Within DFT (r2SCAN), an O atom (bonded to 2 In and 1 Ga at 1.82 to 2.22 Å) in amorphous In-Ga-Zn-O (In:Ga:Zn = 3:2:1) (defect-free, quenched sample 6) (remark: such values missed their lab check; a learned potential made the glass) is found to have a ¹⁷O QCC (C_Q) of 5.60 MHz and an EFG asymmetry parameter η of 0.31.
Within r2SCAN ΔSCF on r2SCAN+rVV10 geometries, a Cl atom (bonded to Si; one of 3 alike) of intact adsorbed Si2Cl6 on bare monoclinic HfO2(-111) (coverage 0.76 per nm²) (remark: not checked against measurements; at best metastable, as a reacted form is lower) is found to have a ΔBE(Cl 2p3/2) vs. Cl bonded to Si in Si2Cl6(g) of -1.69 eV, an initial-state contribution to the Cl 2p3/2 core-level shift relative to Cl bonded to Si in gas-phase Si2Cl6 of -0.68 eV and a Cl 2p3/2 BE shift due to final-state effects, referenced to Cl bound to Si in Si2Cl6 vapor of -1.01 eV.
The band of the As-H stretch of AsH2 bonded to Ge (one mode per cell) at the reacting site after the step AsH3(g) → AsH2* + H* (at two bonded surface atoms (bare Ge and bare Ge)) on Si(110) surface with all other sites capped by H (1.3 nm² cell) was studied in r2SCAN+rVV10 (remark: the product may have lower forms), where its harmonic frequency equals 2210 cm⁻¹, its anharmonic frequency (Morse estimate) equals 2134 cm⁻¹ and its harmonic frequency with H replaced by D equals 1574 cm⁻¹.
Within TASK, interstitial H near the interface of nitrided SiO2 on 4H-SiC(11-20) (6.8 Å into the 4H-SiC from interface 2, bonded to 1 C at charge +1, bonded to 4 Si at charge -1) (remark: one site in one model; a metastable level in HSE06; its depth differs with its charge; the same calculation in HSE06 missed its lab check) is found to have an ε(0/-1) − E_VBM, 4H-SiC of 0.74 eV.
A Ga atom (neighbours O at 1.83, 1.91 and 1.92 Å; H at 1.53 Å; nearest metal Ga at 3.16 Å; 1.53 Å from the defect) at an O vacancy with one H 4.1 Å away (charge -1; as H on metal; the missing O was bonded to 1 In and 2 Ga; the metals nearest to the vacant site are In at 1.6 Å, In at 1.6 Å, In at 2.9 Å, In at 3.2 Å and Ga at 3.5 Å) in a-InGaO (In:Ga = 2:1) was studied in DFT (r2SCAN) (remark: not checked against measurements; a learned potential made the glass; metals trap two of the electrons, and in HSE06 such forms are almost never as stable as charge +1; without the cell's charged background, about 0.2 eV higher per unit of positive charge; with the core hole its sign may differ), where its initial-state Ga 1s binding energy relative to the average for gallium in the defect-free film equals -0.18 eV and its Ga 1s binding energy shift in the initial-state approximation, relative to the same atom without the defect equals -0.36 eV.
The reaction Ge-Se + HF → Ge-F + H-Se of one molecule with one Ge-Se bond in amorphous phase of GeSe (at one 2.37 Å bond picked for a low transition state, with the attacked Ge bonded to 2 Se and 2 Ge, and the leaving Se to 2 Ge at an angle of 113° to the bond) was studied in r2SCAN+rVV10 (remark: a learned potential made the glass; other bonds change too; the highest of 2 saddles; the attacked bond doesn't fully break), where its zero-point energy correction to the transition-state energy relative to the free gas and the empty glass equals -0.03 eV.
Within r2SCAN+rVV10, the band of the Si-O stretch of O bonded to Hf and Si (mixed with the Hf-O stretch of O bonded to Hf and Si; one mode per cell) at the reacting site after the step O-HfCl3* + O → O-HfOCl2* + Cl (earlier: HfCl4 binds at O-H and loses Cl as HCl) on alpha-cristobalite SiO2 (101) surface carrying 4.9 × 10¹⁴ single silanols/cm² (1.6 nm² cell) (remark: such values missed their lab check in r2SCAN+rVV10; the product may have lower forms) is found to have a harmonic frequency of 1015 cm⁻¹ and a harmonic frequency with H replaced by D of 1020 cm⁻¹.
Within HISS, tin substituting for lanthanum in A-type lanthanum sesquioxide (net spin 1 μB at charge -2 and 0 μB at charge -3) (remark: one charge is never the lowest (negative U); the same atoms are lower as another defect; such barriers missed their lab check, and real ones can be far lower) is found to have a classical activation energy for electron capture at charge -2, from the CC diagram of 0.00 eV and an E_b (Marcus), electron capture, q = -2 of 0.00 eV.
Ca on Al's site next to interstitial Cu in alpha-Al2O3 (R-3c) (charge -1, spin 1/2, about C3 symmetry, nucleus: O with 4 Al at 1.83 to 2.02 Å, 4.82 Å from the atom with the most spin, mean of 3 alike) was studied in hybrid DFT (HSE06) (remark: this charge is never the stable one), where its ¹⁷O isotropic hyperfine coupling constant equals -5.75 MHz, its ¹⁷O anisotropic HFCC A_aniso (A∥ = A_iso + 2A_aniso) equals -0.30 MHz, its ¹⁷O quadrupolar coupling constant C_Q equals 2.13 MHz, its EFG asymmetry parameter η equals 0.18, its Voronoi spin population of the atom equals 0.002 electrons and its spin-up minus spin-down s occupation in the atom's PAW sphere equals 0.001 electrons.
Mo((CH3)3CN)2(N(CH3)2)2 adsorbed on Mo(321) precovered with 3.0 N(CH3)2 per nm² (1.67 nm² cell) was studied in rev-vdW-DF2 (remark: the program warned about an electronic state; an adsorbed state may be short-lived), where its adsorbate C–C bond length equals 1.54 Å, its largest Mo-N bond length inside the adsorbate equals 1.98 Å and its largest C-N bond length inside the adsorbate equals 1.45 Å.
The reaction Si-O + NH3 → Si-NH2 + H-O of one molecule with one Si-O bond in amorphous phase of TiSi2O6 (at one 1.63 Å bond picked as typical, with the attacked Si bonded to 4 O, and the leaving O to 2 Si at an angle of 126° to the bond) was studied in rev-vdW-DF2 on r2SCAN+rVV10 geometries (remark: the same calculation in r2SCAN+rVV10 missed its lab check on reaction energies; a learned potential made the glass; other bonds change too; the search is unsure in glasses with a metal; counted from a lower form of the glass), where its energy change on reaction, starting from the free gas and the gas-free glass (negative when favoured) equals 0.66 eV.
atomic H on CH2CHCH2-precovered Ir(211) (1.8 CH2CHCH2/nm²) (1.09 nm² cell) was studied in optB88-vdW//rev-vdW-DF2 (remark: the same calculation in rev-vdW-DF2 missed its lab check on clean surfaces), where its formation energy with H2(g) as the reference state equals -0.71 eV and its ΔΔE_ads vs. clean surface (positive = weaker binding) equals 0.00 eV.